r2SCAN+D3(BJ) gives a (10-10)-oriented TiPdIn surface (P63/mmc) (12.0 Å film) a WF of 4.81 eV. HISS predicts that the (11-20) surface of PtAg3 (R-3m) (7.0 Å film) has a WF of 4.29 eV. HSE predicts that a (110)-oriented Fe3Co2Ni surface (P4mm) (3.5 Å film) has a WF of 4.17 eV. HISS gives a (100)-oriented Au6In2Sn surface (C2/m) (4.3 Å film) (remark: doubtful) a WF of 4.31 eV. HSE predicts that a (11-20)-oriented Ta4ZnGaC2 surface (P-6m2) (7.7 Å film) has a WF of 3.77 eV. HISS gives a (100)-oriented LaPt2Ge surface (Pnma) (11.4 Å film) a WF of 4.69 eV. GGA-PBEsol predicts that the (110) surface of TaW (Fd-3m) (9.1 Å film) has a WF of 4.83 eV. r²SCAN gives a (010)-oriented MgIrP surface (P21/c) (5.2 Å film) a WF of 4.53 eV. r2SCAN+rVV10 gives a (0001)-oriented NbNi3 surface (R-3m) (12.8 Å film) a WF of 5.01 eV. HSEsol gives a (10-10)-oriented V3Cr3Ge2 surface (R32) (9.4 Å film) a WF of 4.22 eV. HSE gives a (101)-oriented Ti3GaN surface (P4/mbm) (13.5 Å film) a WF of 3.21 eV. r2SCAN+SOC predicts that V_Ru^{0} in a sheet of ruthenium monosulfide (RuS) (36-atom cell) has a WF of 4.77 eV.